According to HSE06, C on Ga's site with added H near the interface of Al2O3 on GaN(0001) (Al2O3/GaN interface 1, gallium-polar (0001) orientation of the GaN, 3.3 Å into the GaN) (remark: one site in one model; the passivant doesn't stay bonded at the defect; not checked against measurements) has a dissociation energy to interstitial H 5.1 Å inside the GaN, Fermi level at the middle of the GaN band gap of 1.80 eV.

According to HSE06, a Ga DB (N_3 back-bonds) with added H near the HfO2/GaN(0001) interface (HfO2/GaN interface 1, gallium-polar (0001) orientation of the GaN, 0.7 Å into the GaN) (remark: one site in one model; a lower structure may be missing; a form with H as a separate proton is probably lower; not checked against measurements) has a H passivation (binding) energy vs. interstitial H at 5.1 Å depth in GaN, EF − E_VBM = 0 in GaN, positive if bound of -2.94 eV.